Computed values

Compound	Space group	System	Functional	Remark	Calculated band gap [eV]	observed
CaRuO$_4$	I4$_1$/a	+1% biaxial (001) strain at constant perpendicular cell length	optB88-vdW	doubtful: the gap is so narrow that the bands may be crossed or inverted	0.11	-
Al$_6$P$_5$As	P$\bar{4}$m2	under uniaxial strain of +1.6% in the [001] direction, other dimensions fixed	DFT (PBEsol)	-	1.28	-
Hf$_2$Mn$_3$Fe	R$\bar{3}$m	+1% strain applied along the [0001] axis	hybrid DFT (HSE06)	-	0.00	-
Al$_4$NP$_2$Sb	P$\bar{4}$m2	(110) biaxial strain, ε = +1.6%	DFT (r2SCAN)	-	0.41	-
Cu$_2$TeBr$_6$	R$\bar{3}$	-1.2% strain applied along the [1$\bar{1}$00] axis	M05	-	3.54	-
ordered MgS$_{0.2}$Se$_{0.8}$	I4/mmm	(001) biaxial strain, ε = +0.75%	DFT (r2SCAN)	-	2.56	-
Sn2Bi2STe4	R3m	on the lattice of Ge2Bi2STe4	DFT (r2SCAN)	-	0.00	-
W$_2$Ti	Cmmm	at the lattice parameters of W$_2$Mo	hybrid DFT (HSE06)	-	0.00	-
KAuTe2	P4/mbm	on the lattice of KAuSe2	M08-SO	-	2.24	-
ordered Mg$_{0.75}$Zn$_{0.25}$O	Pm$\bar{3}$m	(001) biaxial strain, ε = +1%	hybrid DFT (HSE06)	-	3.95	-
Ti$_2$WCu	P4/mmm	-	HSE03	-	0.00	-
ordered Sc$_{0.25}$Al$_{0.75}$N	Amm2	-	hybrid DFT (HSE06)	-	4.13	-
MgPd2Ga	Fm-3m	-	MS2	-	0.00	-
MoRh	P4/mmm	-	revTPSS	-	0.00	MoRh (phase not stated): band gap 0 eV (a metal, no gap)
Au$_2$Cu$_2$TiS$_4$	I$\bar{4}$2m	at the lattice parameters of Ag$_2$Cu$_2$TiS$_4$	GW (G₀W₀@r2SCAN)	-	1.27	-
InAl$_3$P$_3$As	Amm2	under an applied pressure of 2 GPa	DD-RSH-CAM	-	1.56	-
ZrSn$_3$S$_7$Se	P3m1	+1.12% shear, axes [11$\bar{2}$0] and [1$\bar{1}$00]	HSE06+D3(BJ)	-	1.21	-
FrRbAg2Se2	C2/m	-	HISS	-	1.36	-
Hf2PS2	R-3m	-	HSE06+D3(BJ)	-	0.00	-
TiCoSi	P4/nmm	under an applied pressure of 15 GPa	hybrid DFT (HSE06)	-	0.00	-
RbAuS	Cmcm	-	DD-RSH-CAM	-	3.75	-
HfSnO4	Cmmm	+1% biaxial strain in the (001) plane, other dimensions held	hybrid DFT (HSE06)	-	3.96	-
SrTiGe	P4/nmm	on the lattice of SrMnGe	DFT (PBEsol)	-	0.00	-
hexagonal close-packed iridium	-	-	HSEsol	-	0.00	Ir (phase not stated): band gap 0 eV (metallic, no gap)